* gas-phase reaction InMe2(iPr) → InHMe2 + propene: r2SCAN-D4//PBE0-D3(BJ) (remark: not checked against measurements) reaction enthalpy ΔH_r at T = 298 K 81.4 kJ/mol
* Gd-substituted rutile TiO2 (8-f.u. supercell, 2 Gd_Ti, 1 oxygen vacancy), lowest-energy configuration in the search, zero-stress geometry, symmetry C2, a ≤ b along the parent rutile axes: DFT-LDA (remark: the same calculation in r2SCAN+rVV10 missed its lab check; undoped rutile TiO2 comes out much too soft) a-axis soft-mode frequency 246 1/cm, soft phonon frequency for polarization along b 246 1/cm, soft phonon frequency for polarization along c 87 1/cm, Δε_soft/ε_ion along a 0.17, Δε_soft/ε_ion along b 0.17, soft-mode fraction of the ionic dielectric tensor component ε_ion,cc 0.24